First-principles data

| crystal | symmetry | system | functional | remark | V/N [Å3/atom] |
|---|---|---|---|---|---|
| V2Rh3 | Immm | - | AM05 | - | 13.3 |
| indium monoselenide (InSe) | C2/m | -1.5% biaxial strain in the (100) plane | PET-MAD-S 1.6+D3(BJ) (machine-learned potential) | doubtful: it relaxed to a cell whose proportions differ from the given one's by over 8% | 26.2 |
| CoPdNi4 | Cmmm | +1.5% biaxial strain in the (001) plane | HISS | doubtful: the cell isn't fully relaxed | 12.9 |
| SrLaZnIn | F-43m | - | sX-LDA | - | 29.8 |